Calculated properties

Calculations on Hf5S7Se3 in P3m1 with optB88-vdW (remark: doubtful: the gap is so narrow that the bands may be inverted) yield an electron effective mass of 0.46 m_0.
With PBE, we obtain for cubic perovskite RbPbCl<sub>3</sub> an electron effective mass of 0.28 m_0.
With PBEsol, we obtain for HfSiC<sub>2</sub> in P6<sub>3</sub>mc, hexagonal an electron effective mass of 0.49 m_0.
With PBEsol, we obtain for Ba<sub>2</sub>SrTi<sub>3</sub>O<sub>9</sub> in P4/mmm, tetragonal (-3% uniaxial strain along [100]) an electron effective mass of 0.57 m_0.